{"compound": "BaAu2SnS4", "space_group": "C2221", "method": "r2SCAN+rVV10", "pressure coefficient of the band gap dE_g/dP [meV/GPa]": -134, "computed hydrostatic deformation potential of the gap (dE_g/dlnV) [eV]": 4.62, "computed slope of the minimum direct gap vs. ln(V/V_0) [eV]": 3.39, "inverse volume compressibility [GPa]": 34.4}
{"compound": "Sr2GaAlS5", "space_group": "Cmc21, no. 36", "method": "r2SCAN", "pressure coefficient of the band gap dE_g/dP [meV/GPa]": -9.2, "computed hydrostatic deformation potential of the gap (dE_g/dlnV) [eV]": 0.48, "computed slope of the minimum direct gap vs. ln(V/V_0) [eV]": 0.56, "inverse volume compressibility [GPa]": 51.4}
{"compound": "Ba3ScMo2O9", "space_group": "Cm, no. 8", "method": "r2SCAN+U", "pressure coefficient of the band gap dE_g/dP [meV/GPa]": -11.5, "computed hydrostatic deformation potential of the gap (dE_g/dlnV) [eV]": 1.81, "computed slope of the minimum direct gap vs. ln(V/V_0) [eV]": 1.70, "logarithmic derivative of the magnetic moment with respect to volume": 0.47, "inverse volume compressibility [GPa]": 157}
{"compound": "BaNb2O4", "space_group": "Pbcm, no. 57", "method": "r2SCAN", "pressure coefficient of the band gap dE_g/dP [meV/GPa]": 32.8, "computed hydrostatic deformation potential of the gap (dE_g/dlnV) [eV]": -5.01, "inverse volume compressibility [GPa]": 153}
{"compound": "SrGe2O5", "space_group": "P-1", "method": "r2SCAN", "pressure coefficient of the band gap dE_g/dP [meV/GPa]": 68.7, "computed hydrostatic deformation potential of the gap (dE_g/dlnV) [eV]": -7.42, "computed slope of the minimum direct gap vs. ln(V/V_0) [eV]": -6.96, "inverse volume compressibility [GPa]": 108}
{"compound": "BaCaMgP2", "space_group": "Cmc21", "method": "r2SCAN+rVV10", "pressure coefficient of the band gap dE_g/dP [meV/GPa]": -55.6, "computed hydrostatic deformation potential of the gap (dE_g/dlnV) [eV]": 2.64, "computed slope of the minimum direct gap vs. ln(V/V_0) [eV]": 2.56, "inverse volume compressibility [GPa]": 47.6}
{"compound": "YCu3S3", "space_group": "P-31m, no. 162", "method": "r2SCAN", "pressure coefficient of the band gap dE_g/dP [meV/GPa]": -11.8, "computed hydrostatic deformation potential of the gap (dE_g/dlnV) [eV]": 1.02, "computed slope of the minimum direct gap vs. ln(V/V_0) [eV]": -2.52, "inverse volume compressibility [GPa]": 86.8}
{"compound": "C9H11ClN4", "space_group": "P-1, no. 2", "method": "r2SCAN+rVV10", "pressure coefficient of the band gap dE_g/dP [meV/GPa]": -99.0, "computed hydrostatic deformation potential of the gap (dE_g/dlnV) [eV]": 1.05, "computed slope of the minimum direct gap vs. ln(V/V_0) [eV]": 0.97, "inverse volume compressibility [GPa]": 10.6}
{"compound": "V(PO4)F", "space_group": "C2/c", "method": "r2SCAN+U", "pressure coefficient of the band gap dE_g/dP [meV/GPa]": -0.8, "computed hydrostatic deformation potential of the gap (dE_g/dlnV) [eV]": 0.05, "computed slope of the minimum direct gap vs. ln(V/V_0) [eV]": 0.17, "logarithmic derivative of the magnetic moment with respect to volume": 0.19, "inverse volume compressibility [GPa]": 59.2}
{"compound": "elpasolite (NH4)2NaCrF6", "method": "r2SCAN+U", "pressure coefficient of the band gap dE_g/dP [meV/GPa]": 19.6, "computed hydrostatic deformation potential of the gap (dE_g/dlnV) [eV]": -0.87, "computed slope of the minimum direct gap vs. ln(V/V_0) [eV]": -0.87, "logarithmic derivative of the magnetic moment with respect to volume": 0.02, "inverse volume compressibility [GPa]": 44.7}
{"compound": "K2Sn(OH)6", "space_group": "R-3", "method": "r2SCAN", "pressure coefficient of the band gap dE_g/dP [meV/GPa]": 74.7, "computed hydrostatic deformation potential of the gap (dE_g/dlnV) [eV]": -2.84, "computed slope of the minimum direct gap vs. ln(V/V_0) [eV]": -2.84, "inverse volume compressibility [GPa]": 38.1}
{"compound": "Ag2SnTe2", "space_group": "C2/c, no. 15", "method": "r2SCAN+rVV10", "pressure coefficient of the band gap dE_g/dP [meV/GPa]": -115, "computed hydrostatic deformation potential of the gap (dE_g/dlnV) [eV]": 2.89, "computed slope of the minimum direct gap vs. ln(V/V_0) [eV]": 2.76, "inverse volume compressibility [GPa]": 25.1}
{"compound": "MgAs2Se4", "space_group": "C2/m", "method": "r2SCAN", "pressure coefficient of the band gap dE_g/dP [meV/GPa]": -153, "computed hydrostatic deformation potential of the gap (dE_g/dlnV) [eV]": 4.12, "computed slope of the minimum direct gap vs. ln(V/V_0) [eV]": 1.80, "inverse volume compressibility [GPa]": 26.9}
{"compound": "GdBi2O4Cl", "space_group": "P4/mmm, no. 123", "method": "r2SCAN", "pressure coefficient of the band gap dE_g/dP [meV/GPa]": -34.3, "computed hydrostatic deformation potential of the gap (dE_g/dlnV) [eV]": 2.35, "computed slope of the minimum direct gap vs. ln(V/V_0) [eV]": 2.35, "logarithmic derivative of the magnetic moment with respect to volume": 0.01, "inverse volume compressibility [GPa]": 68.5}
{"compound": "CuMg4Al9Si9O36", "space_group": "P2, no. 3", "method": "r2SCAN", "pressure coefficient of the band gap dE_g/dP [meV/GPa]": 5.6, "computed hydrostatic deformation potential of the gap (dE_g/dlnV) [eV]": -0.72, "computed slope of the minimum direct gap vs. ln(V/V_0) [eV]": -0.72, "inverse volume compressibility [GPa]": 128}
{"compound": "Li6FeN4", "space_group": "P42/nmc", "method": "r2SCAN", "pressure coefficient of the band gap dE_g/dP [meV/GPa]": 1.9, "computed hydrostatic deformation potential of the gap (dE_g/dlnV) [eV]": -0.18, "computed slope of the minimum direct gap vs. ln(V/V_0) [eV]": -0.20, "logarithmic derivative of the magnetic moment with respect to volume": 0.18, "inverse volume compressibility [GPa]": 90.6}